Simulation summary

r2SCAN+D3(BJ) gives In4BiSb3 (indium bismuth antimonide) [I4mm, no. 107] a lowest Γ-point phonon frequency excluding acoustic modes (imaginary reported as negative) of 34.19 cm⁻¹.
PET-OMat-S (machine-learned potential) predicts that GaIn3As3Sb [Cm, no. 8] has a lowest Γ-point phonon frequency excluding acoustic modes (imaginary reported as negative) of 40.36 cm⁻¹.
BEEF-vdW gives 1T-manganese dioxide [P-3m1, no. 164] a lowest Γ-point phonon frequency excluding acoustic modes (imaginary reported as negative) of 399.6 cm⁻¹.
r2SCAN+D3(BJ) predicts that bcc sulfur hexafluoride (at 4 GPa) has a lowest Γ-point phonon frequency excluding acoustic modes (imaginary reported as negative) of -76.04 cm⁻¹.
PBEsol+D3(BJ) gives KHI2 [I4/mcm] a lowest Γ-point phonon frequency excluding acoustic modes (imaginary reported as negative) of 27.94 cm⁻¹.
HSE06 predicts that KBr2 (potassium bromide) [C2/m, no. 12] ((100)-plane biaxial strain: +3%) has a lowest Γ-point phonon frequency excluding acoustic modes (imaginary reported as negative) of 26.83 cm⁻¹.
PBEsol gives Sc2Ru4BCSi2 [Amm2, no. 38] (at the lattice parameters of Sc2Co4BCSi2) a lowest Γ-point phonon frequency excluding acoustic modes (imaginary reported as negative) of 87.71 cm⁻¹.
PBEsol gives chalcopyrite-type zinc silicon phosphide (at 5 GPa) a lowest Γ-point phonon frequency excluding acoustic modes (imaginary reported as negative) of 93.05 cm⁻¹.
r2SCAN predicts that GaAl4AsSb4 [R3m] (-1.5% biaxial strain in the (0001) plane) has a lowest Γ-point phonon frequency excluding acoustic modes (imaginary reported as negative) of 39.02 cm⁻¹.
HSE06 predicts that Nb3B4 (niobium boride) [Immm, no. 71] has a lowest Γ-point phonon frequency excluding acoustic modes (imaginary reported as negative) of 202.7 cm⁻¹.
MACE-MPA-0 (machine-learned potential) gives BaCo2F6 (barium cobalt fluoride) [P-31m, no. 162] (+1.6% [11-20] uniaxial strain) a lowest Γ-point phonon frequency excluding acoustic modes (imaginary reported as negative) of 80.74 cm⁻¹.
PBEsol gives beta-Sn [I41/amd] (-0.8% biaxial strain in the (100) plane) a lowest Γ-point phonon frequency excluding acoustic modes (imaginary reported as negative) of 42.73 cm⁻¹.
r2SCAN+D3(BJ)-ATM predicts that K4AuHCl2 [P2/m, no. 10] has a lowest Γ-point phonon frequency excluding acoustic modes (imaginary reported as negative) of 40.09 cm⁻¹, a mean clamped-ion dielectric constant of 2.776 and a directionally averaged long-wavelength refractive index of 1.666.
SevenNet-0 (machine-learned potential) gives the Hf-Ti-Co-Ni compound HfTiCoNi [Amm2, no. 38] (at the lattice parameters of HfZrCoNi) a lowest Γ-point phonon frequency excluding acoustic modes (imaginary reported as negative) of 65.93 cm⁻¹.
r2SCAN gives the Mn-Ga compound MnGa [Cmcm, no. 63] (shear strain of +3.6% between the [100] and [010] directions) a lowest Γ-point phonon frequency excluding acoustic modes (imaginary reported as negative) of 77.71 cm⁻¹.
HSE06+D3 predicts that B2Cl3I3 [Pm, no. 6] (at 4.5 GPa) has a lowest Γ-point phonon frequency excluding acoustic modes (imaginary reported as negative) of 40.97 cm⁻¹.
LDA gives InGeTe2 [R-3m, no. 166] (+0.5% [1-100] uniaxial strain) a lowest Γ-point phonon frequency excluding acoustic modes (imaginary reported as negative) of 59.39 cm⁻¹.
PBEsol gives LaPdGe2Sn [I4mm] a lowest Γ-point phonon frequency excluding acoustic modes (imaginary reported as negative) of 62.56 cm⁻¹.
r2SCAN gives the Sc-W compound ScW [P4/nmm, no. 129] (at the lattice parameters of TiW) a lowest Γ-point phonon frequency excluding acoustic modes (imaginary reported as negative) of 138.9 cm⁻¹, a 300 K lattice-scattering resistivity in the basal plane of 11.79 micro-ohm cm, a ρph(300 K) along c of 25.02 micro-ohm cm, an electron-phonon coupling strength λ of 0.323 and an electron MFP at 300 K of 7.918 nm.
HISS gives AgTlSe2 (silver thallium selenide) [R-3m, no. 166] a lowest Γ-point phonon frequency excluding acoustic modes (imaginary reported as negative) of -92.58 cm⁻¹.
LDA predicts that B2 CoGa [Pm-3m, no. 221] (+2% strain along [001], no Poisson relaxation) has a lowest Γ-point phonon frequency excluding acoustic modes (imaginary reported as negative) of 237.1 cm⁻¹.
BLYP gives RbScGeCl6 [P312, no. 149] a lowest Γ-point phonon frequency excluding acoustic modes (imaginary reported as negative) of 26.57 cm⁻¹, a mean clamped-ion dielectric constant of 3.029, a directionally averaged long-wavelength refractive index of 1.740 and a signed birefringence (nε − nω) of -0.236.
r2SCAN gives Sn3HfO8 (tin hafnium oxide) [C2/m, no. 12] a lowest Γ-point phonon frequency excluding acoustic modes (imaginary reported as negative) of 97.29 cm⁻¹, a lattice thermal conductivity (κxx + κyy + κzz)/3 at 300 K of 27.35 W m⁻¹ K⁻¹ and an orientation-averaged phonon thermal conductivity at 300 K for isotopically pure material of 28.12 W m⁻¹ K⁻¹.
PET-OMAD-S (machine-learned potential) gives monteponite (cadmium oxide) ((110)-plane biaxial strain: -2.25%) a lowest Γ-point phonon frequency excluding acoustic modes (imaginary reported as negative) of 246.0 cm⁻¹.